DFT results

AgBaS2SeY [Cmcm], Sb incorporated on the Se sublattice, 1 out of 6 by vdW-DF2 (remark: doubtful: the moment doesn't fit the electron count, so bands are partly filled on this k-mesh) -> net spin moment of the cell 0.709 μB, largest spin moment on one atom 0.287 μB
PdPtZr6 [Pm-3], Na incorporated on the Zr sublattice, 1 out of 24 by PBEsol -> density of states within about 0.4 eV of the Fermi level 1.126 states/eV per atom
LiBa2RuO6 [Fm-3m], (110) surface, 8.5 Å film by r2SCAN -> surface energy 0.71 J/m2
TiNbAlN [P-6m2], neutral Ti interstitial, 32-atom cell by vdW-DF2 -> density of states within about 0.4 eV of the Fermi level 0.526 states/eV per atom
4H(a)-Se2Ta, Nb incorporated on the Ta sublattice (site 1 of 3), 1 out of 12 by r2SCAN (remark: doubtful: it includes the strain energy of another functional's geometry) -> substitution energy -0.19 eV
ordered Mg0.75Zn0.25Au [P4/mmm], (110) face, 6.9 Å thick by r2SCAN -> mean distance to the nearest neighbour 2.760 Å, distance between the film's outermost nuclei 4.782 Å, shortest distance between two atoms 2.729 Å
Ni3Sc2Si [P63/mmc], (10-10) face, 8.6 Å thick by PBEsol -> work function 3.65 eV
CrP2, (100) film, ~7 Å thick by BEEF-vdW -> work function 4.89 eV